First-principles data

Q: What does r2SCAN give for the (10-10) surface of Ni2PtSi4 in R-3m (no spin)?
A: The surface formation energy is 1.64 J m-2.